DFT results

| formula | space group | system | functional | remark | ΔE_overall per atom removed [eV] |
|---|---|---|---|---|---|
| (001) surface of SnF4 | - | reaction Sn* + 4 F* + 2 THF(g) → Sn vacancy + SnF4(THF)2(g) at a top Sn atom (originally bonded to 6 F), periodic surface cell, 1.65 nm² in area | HSE06-D3(BJ)//r²SCAN+rVV10 | not checked against measurements | 2.19 |
| (10-14) surface of FeCl2 | - | reaction Fe* + 2 Cl* + 2 HI(g) → Fe vacancy + FeI2(g) + 2 HCl(g) at a top Fe atom (originally bonded to 5 Cl), periodic surface cell, 1.50 nm² in area | HSE06-D3(BJ)//r²SCAN+rVV10 | r2SCAN+rVV10 missed its lab check on which materials etch; includes a rearrangement of the surface; the vacancy's form may be peculiar to r2SCAN+rVV10 | 3.26 |
| GaF3(01-12) + 1 GaF3 unit | - | reaction Ga* + 3 F* + 2 Si(CH3)3(OCH3)(g) → GaF(OCH3)2(g) + 2 SiF(CH3)3(g) at the added Ga atom (originally bonded to 6 F), periodic surface cell, 2.01 nm² in area | r²SCAN+rVV10 | this method missed its lab check on which materials etch | 2.38 |
| HfF4(100) + 1 HfF4 unit | - | reaction Hf* + 4 F* + 4 SiH4(g) → HfH4(g) + 4 SiH3F(g) at the added Hf atom (originally bonded to 6 F), periodic surface cell, 1.52 nm² in area | RPBE//r²SCAN+rVV10 | r2SCAN+rVV10 missed its lab check on which materials etch | 4.92 |
| amorphous ZrF4 (a-ZrF4) | - | reaction Zr* + 4 F* + 3 C2H6(g) → Zr vacancy + ZrF(C2H5)3(g) + 3 HF(g) at a top Zr atom (originally bonded to 6 F), periodic surface cell, 1.39 nm² in area | HSE06-D3(BJ)//r²SCAN+rVV10 | r2SCAN+rVV10 missed its lab check on which materials etch; one site of one small amorphous model | 10.01 |
| F-terminated m-ZrO2(-111) (18.0 F nm⁻²) | - | reaction Zr* + 4 F* + 4 Zn(C2H5)2(g) → Zr vacancy + Zr(C2H5)4(g) + 4 ZnF(C2H5)(g) at a top Zr atom (originally bonded to 6 F; already out on the surface, 6.4 Å from its lattice site), for a reconstructed variant of the surface, lateral cell area 1.33 nm² | r²SCAN+rVV10 | this method missed its lab check on which materials etch; the surface has many rebuilt forms, and lower ones may exist; the surface is metastable, as it has a lower form | 7.55 |
| (110) surface of CuCl | - | reaction Cu* + Cl* + CH3CN(g) → Cu vacancy + CuCl(CH3CN)(g) at a top Cu atom (originally bonded to 3 Cl), periodic surface cell, 1.60 nm² in area | r²SCAN+rVV10 | not checked against measurements; the whole slab distorted, so it may not be the real surface | 0.87 |
| hexacoordinate site on the (100) face of ScF3 | - | reaction Sc* + 3 F* + 3 HNMe2(g) → Sc vacancy + Sc(NMe2)3(g) + 3 HF(g) at a top Sc atom (originally bonded to 6 F), periodic surface cell, 1.62 nm² in area | ωB97M-V//r²SCAN+rVV10 | r2SCAN+rVV10 missed its lab check on which materials etch; includes a rearrangement of the surface; the vacancy's form may be peculiar to r2SCAN+rVV10 | 8.72 |
| YF3(010) + 1 YF3 unit | - | reaction Y* + 3 F* + 3 Hacac(g) → Y(acac)3(g) + 3 HF(g) at the added Y atom (originally bonded to 6 F), periodic surface cell, 1.66 nm² in area | RPBE//r²SCAN+rVV10 | r2SCAN+rVV10 missed its lab check on which materials etch | 1.29 |
| CaF2 bulk phase | Fm-3m | etch reaction CaF2(s) + 2 HNMe2(g) → Ca(NMe2)2(g) + 2 HF(g) | r²SCAN+rVV10 | - | 7.96 |
| (110) surface of NiF2 | - | reaction Ni* + 2 F* + 2 Hhfac(g) → Ni vacancy + Ni(hfac)2(g) + 2 HF(g) at a top Ni atom (originally bonded to 5 F), periodic surface cell, 1.20 nm² in area | ωB97M-V//r²SCAN+rVV10 | r2SCAN+rVV10 missed its lab check on which materials etch; a structure isn't fully relaxed; another spin state is close in energy | 3.90 |
| bulk ZnF2 | P42/mnm | etch reaction ZnF2(s) + H2O(g) → ZnF(OH)(g) + HF(g) | rev-vdW-DF2//r²SCAN+rVV10 | only r2SCAN+rVV10 has a lab check's verdict | 2.43 |
| α-AlF3(01-12) at its sixfold site | - | reaction Al* + 3 F* + 2 CF3COOH(g) → Al vacancy + AlF(CF3COO)2(g) + 2 HF(g) at a top Al atom (originally bonded to 6 F), 1.92 nm² cell | rev-vdW-DF2//r²SCAN+rVV10 | r2SCAN+rVV10 missed its lab check on which materials etch | 4.86 |
| amorphous HfF4 (a-HfF4) | - | reaction Hf* + 4 F* + 3 Si(CH3)3(OCH3)(g) → Hf vacancy + HfF(OCH3)3(g) + 3 SiF(CH3)3(g) at a top Hf atom (originally bonded to 6 F), periodic surface cell, 1.39 nm² in area | RPBE//r²SCAN+rVV10 | r2SCAN+rVV10 missed its lab check on which materials etch; one site of one small amorphous model | 0.34 |
| LaCl3 bulk phase | P63/m | etch reaction LaCl3(s) + dmpe(g) → LaCl3(dmpe)(g) (dmpe = 1,2-bis(dimethylphosphino)ethane) | HSE06-D3(BJ)//r²SCAN+rVV10 | only r2SCAN+rVV10 has a lab check's verdict | 1.55 |
| fluorinated rutile SnO2(110) (9.3 F/nm²) | - | reaction Sn* + 4 F* + CF3COOH(g) → Sn vacancy + SnF3(CF3COO)(g) + HF(g) at a top Sn atom (originally bonded to 5 O and 1 F), periodic surface cell, 1.29 nm² in area | RPBE//r²SCAN+rVV10 | r2SCAN+rVV10 missed its lab check on which materials etch; sensitive to the slab's thickness | 2.78 |
| fluorinated α-Al2O3(0001) with 10.2 F/nm² | - | reaction Al* + 3 F* + DME(g) → Al vacancy + AlF3(DME)(g) (DME = 1,2-dimethoxyethane) at a top Al atom (originally bonded to 3 F and 3 O), for a reconstructed variant of the surface, lateral cell area 1.37 nm² | r²SCAN+rVV10 | not checked against measurements; the surface has many rebuilt forms, and lower ones may exist | 3.03 |